First-principles data

Calculations on tetragonal C2Hf4N5Zr3 (I4mm) with GGA-PBEsol yield a second-order elastic constant C33 of 581.3 GPa, a second-order elastic constant C44 of 148.6 GPa and a Hill-averaged Poisson ratio of 0.227.
Calculations on rhombohedral Ag3AuSe2 (R32) with GGA-PBEsol yield a second-order elastic constant C33 of 180.7 GPa, a second-order elastic constant C44 of 7.15 GPa, a Hill-averaged Poisson ratio of 0.425, a polycrystalline P-wave velocity of 3.101 km s⁻¹, a polycrystalline shear wave velocity of 1.122 km s⁻¹ and a Debye characteristic temperature from elastic data of 136.8 K.
Calculations on Rh2NiAl3 (P4/mmm) with HSE06 yield a second-order elastic constant C33 of 337.5 GPa, a second-order elastic constant C44 of 120.5 GPa, a Hill-averaged Poisson ratio of 0.279, a polycrystalline P-wave velocity of 6.713 km s⁻¹, a polycrystalline shear wave velocity of 3.714 km s⁻¹ and a Debye characteristic temperature from elastic data of 528.6 K.
With GGA-PBEsol, we obtain for CaMg4Au2 (P42/mnm) a second-order elastic constant C33 of 82.86 GPa, a second-order elastic constant C44 of 37.60 GPa, a Hill-averaged Poisson ratio of 0.305, a polycrystalline P-wave velocity of 3.869 km s⁻¹, a polycrystalline shear wave velocity of 2.049 km s⁻¹ and a Debye characteristic temperature from elastic data of 244.6 K.
Calculations on tetragonal AlBiNi2Ti2 (I-42d) with GGA-PBEsol yield a second-order elastic constant C33 of 225.0 GPa, a second-order elastic constant C44 of 68.93 GPa, a Hill-averaged Poisson ratio of 0.268, a polycrystalline P-wave velocity of 5.468 km s⁻¹, a polycrystalline shear wave velocity of 3.081 km s⁻¹ and a Debye characteristic temperature from elastic data of 400.1 K.
Calculations on tetragonal AlLa3Zn2 (P4/mmm) with GGA-PBEsol yield a second-order elastic constant C33 of 70.65 GPa, a second-order elastic constant C44 of 38.75 GPa, a Hill-averaged Poisson ratio of 0.285, a polycrystalline P-wave velocity of 3.734 km s⁻¹, a polycrystalline shear wave velocity of 2.046 km s⁻¹ and a Debye characteristic temperature from elastic data of 230.8 K.
Calculations on Sc3Pt4In (R-3m) with GGA-PBEsol yield a second-order elastic constant C33 of 217.7 GPa, a second-order elastic constant C44 of 29.72 GPa, a Hill-averaged Poisson ratio of 0.389, a polycrystalline P-wave velocity of 4.018 km s⁻¹, a polycrystalline shear wave velocity of 1.714 km s⁻¹ and a Debye characteristic temperature from elastic data of 223.0 K.
Calculations on tetragonal C2N3Zr5 (I4/mmm) with GGA-PBEsol yield a second-order elastic constant C33 of 560.7 GPa, a second-order elastic constant C44 of 153.1 GPa, a Hill-averaged Poisson ratio of 0.213, a polycrystalline P-wave velocity of 8.355 km s⁻¹, a polycrystalline shear wave velocity of 5.043 km s⁻¹ and a Debye characteristic temperature from elastic data of 721.4 K.
Calculations on tetragonal AuCu4Sc5 (P4/mmm) with GGA-PBEsol yield a second-order elastic constant C33 of 142.9 GPa, a second-order elastic constant C44 of 54.18 GPa, a Hill-averaged Poisson ratio of 0.310, a polycrystalline P-wave velocity of 4.929 km s⁻¹, a polycrystalline shear wave velocity of 2.584 km s⁻¹ and a Debye characteristic temperature from elastic data of 334.5 K.
Calculations on hexagonal Ag2BaGa3 (P6/mmm) with GGA-PBEsol yield a second-order elastic constant C33 of 133.8 GPa, a second-order elastic constant C44 of 37.90 GPa, a Hill-averaged Poisson ratio of 0.290, a polycrystalline P-wave velocity of 3.814 km s⁻¹, a polycrystalline shear wave velocity of 2.073 km s⁻¹ and a Debye characteristic temperature from elastic data of 250.5 K.
With GGA-PBEsol, we obtain for rhombohedral Cd3SSe4Zn2 (R3m) a second-order elastic constant C33 of 101.8 GPa, a second-order elastic constant C44 of 16.57 GPa, a Hill-averaged Poisson ratio of 0.348, a polycrystalline P-wave velocity of 3.938 km s⁻¹, a polycrystalline shear wave velocity of 1.902 km s⁻¹ and a Debye characteristic temperature from elastic data of 217.4 K.
Calculations on rhombohedral Co3Ge2Zn2 (R-3m) with GGA-PBEsol yield a second-order elastic constant C33 of 242.3 GPa, a second-order elastic constant C44 of 59.49 GPa, a Hill-averaged Poisson ratio of 0.311, a polycrystalline P-wave velocity of 5.505 km s⁻¹, a polycrystalline shear wave velocity of 2.883 km s⁻¹ and a Debye characteristic temperature from elastic data of 413.8 K.
With GGA-PBEsol, we obtain for rhombohedral MoTa2W2 (R-3m) a second-order elastic constant C33 of 398.6 GPa, a second-order elastic constant C44 of 112.6 GPa, a Hill-averaged Poisson ratio of 0.332, a polycrystalline P-wave velocity of 4.886 km s⁻¹, a polycrystalline shear wave velocity of 2.450 km s⁻¹ and a Debye characteristic temperature from elastic data of 323.0 K.
Calculations on tetragonal BiOS (I4/mmm) with GGA-PBEsol yield a second-order elastic constant C33 of 116.0 GPa, a second-order elastic constant C44 of 4.75 GPa and a Hill-averaged Poisson ratio of 0.379.
Calculations on tetragonal AlGaHf (P4/nmm) with LDA yield a second-order elastic constant C33 of 253.7 GPa, a second-order elastic constant C44 of 28.57 GPa, a Hill-averaged Poisson ratio of 0.308, a polycrystalline P-wave velocity of 4.674 km s⁻¹, a polycrystalline shear wave velocity of 2.460 km s⁻¹ and a Debye characteristic temperature from elastic data of 320.8 K.
Calculations on hexagonal AsHf4P2Sb (P-6m2) with GGA-PBEsol yield a second-order elastic constant C33 of 234.2 GPa, a second-order elastic constant C44 of 132.9 GPa, a Hill-averaged Poisson ratio of 0.257, a polycrystalline P-wave velocity of 4.831 km s⁻¹, a polycrystalline shear wave velocity of 2.761 km s⁻¹ and a Debye characteristic temperature from elastic data of 341.6 K.
With GGA-PBEsol, we obtain for tetragonal AuCoSn4 (P4/mmm) a second-order elastic constant C33 of 131.5 GPa, a second-order elastic constant C44 of 19.29 GPa, a Hill-averaged Poisson ratio of 0.369, a polycrystalline P-wave velocity of 3.641 km s⁻¹, a polycrystalline shear wave velocity of 1.659 km s⁻¹ and a Debye characteristic temperature from elastic data of 199.2 K.
Calculations on TaNiSi (R-3m) with GGA-PBEsol yield a second-order elastic constant C33 of 301.1 GPa, a second-order elastic constant C44 of 56.46 GPa, a Hill-averaged Poisson ratio of 0.344, a polycrystalline P-wave velocity of 5.246 km s⁻¹, a polycrystalline shear wave velocity of 2.555 km s⁻¹ and a Debye characteristic temperature from elastic data of 347.6 K.
Calculations on tetragonal Ca2GaGeIr2 (P4mm) with r²SCAN yield a second-order elastic constant C33 of 93.84 GPa, a second-order elastic constant C44 of 36.81 GPa, a Hill-averaged Poisson ratio of 0.234, a polycrystalline P-wave velocity of 4.152 km s⁻¹, a polycrystalline shear wave velocity of 2.446 km s⁻¹ and a Debye characteristic temperature from elastic data of 294.2 K.
Calculations on BaMgCu2Si2 (P-3m1) with GGA-PBEsol yield a second-order elastic constant C33 of 120.9 GPa, a second-order elastic constant C44 of 40.70 GPa and a Hill-averaged Poisson ratio of 0.234.
Calculations on Ti4TaFe5 (P4/mmm) with GGA-PBEsol yield a second-order elastic constant C33 of 356.4 GPa, a second-order elastic constant C44 of 74.62 GPa, a largest single-site spin moment (m_max) of 0.512 Bohr magnetons, a Hill-averaged Poisson ratio of 0.317, a polycrystalline P-wave velocity of 6.231 km s⁻¹ and a polycrystalline shear wave velocity of 3.224 km s⁻¹.
With GGA-PBEsol, we obtain for hexagonal Cr2W (P6_3/mmc) a second-order elastic constant C33 of 428.3 GPa, a second-order elastic constant C44 of 86.70 GPa, a Hill-averaged Poisson ratio of 0.367, a polycrystalline P-wave velocity of 5.758 km s⁻¹, a polycrystalline shear wave velocity of 2.640 km s⁻¹ and a Debye characteristic temperature from elastic data of 379.2 K.
With HSE06+D3(BJ), we obtain for hexagonal S2Se6TaW3 (P-6m2) a second-order elastic constant C33 of 93.47 GPa, a second-order elastic constant C44 of 26.55 GPa and a Hill-averaged Poisson ratio of 0.211.
Calculations on tetragonal CrMo8 (I4/mmm) with GGA-PBEsol yield a second-order elastic constant C33 of 483.9 GPa, a second-order elastic constant C44 of 102.7 GPa, a Hill-averaged Poisson ratio of 0.308, a polycrystalline P-wave velocity of 6.593 km s⁻¹, a polycrystalline shear wave velocity of 3.470 km s⁻¹ and a Debye characteristic temperature from elastic data of 469.5 K.